Calculated properties

Cs3LiPu2Br9 (space group P-3m1, no. 164) was studied in r2SCAN+U, where its electric field gradient (EFG) V_zz at lithium nuclei equals 0.01 ×10²¹ V/m². TmNi10Si2 (space group P4/nmm, no. 129) was studied in r2SCAN, where its enthalpy of formation equals -0.4 eV atom⁻¹. Within r2SCAN+U, Rb2LiNiF6 (space group I4/mmm, no. 139) is found to have a conduction-band effective mass of 10.00 m_e. K3Cr2HfSe6 (space group C2/m, no. 12) was studied in r2SCAN+rVV10, where its potassium 3p occupation number per atom equals 6.0, its DOS-weighted average of E − E_F over occupied K 3p states equals -15.27 eV, its chromium 3d occupation number per atom equals 4.7, its DOS-weighted average of E − E_F over occupied Cr 3d states equals -2.81 eV, its hafnium 5d occupation number per atom equals 2.6 and its selenium 4p occupation number per atom equals 4.9.